Calculated properties

DFT-PBEsol gives Pd3Si2 [R-3m, No. 166] ((0001) plane strained biaxially by -2.4%) (remark: without LO-TO splitting) an ω_max(Γ) of 397 1/cm.
PET-OMat-S (machine-learned potential) predicts that Sn5S2Se2Te [R3m, No. 160] ((10-10) plane strained biaxially by +1.2%) (remark: without LO-TO splitting) has an ω_max(Γ) of 213 1/cm.
DFT-PBEsol gives Al3BP3As [Pmm2, No. 25] ((001) plane strained biaxially by -1.5%) (remark: without LO-TO splitting) an ω_max(Γ) of 654 1/cm.
rVV10 predicts that PTe [I4/mmm] (remark: without LO-TO splitting) has an ω_max(Γ) of 367 1/cm.
DFT (r2SCAN) gives HgZnO2 [I-42d, No. 122] (remark: without LO-TO splitting) an ω_max(Γ) of 531 1/cm.
rVV10 gives Mg2CdZnO4 [Pmmm, No. 47] (remark: without LO-TO splitting) an ω_max(Γ) of 533 1/cm.
HISS predicts that GeS2 [P3_121, No. 152] ((0001) plane strained biaxially by -1.5%) (remark: without LO-TO splitting) has an ω_max(Γ) of 445 1/cm.
HISS predicts that TaCoAl5 [P4/mmm] (remark: without LO-TO splitting) has an ω_max(Γ) of 413 1/cm.